Crystal & Symmetry & Theory & d_min(Mn–first shell) [Å] & Maximum distance from Mn to its first-shell neighbors [Å] \\
\hline
Zn4IrMn & C2/m, no. 12 & r2SCAN & 2.669 & 2.782 \\
PtCo2Fe3Mn2 & C2/m, no. 12 & PBEsol & 2.492 & 2.497 \\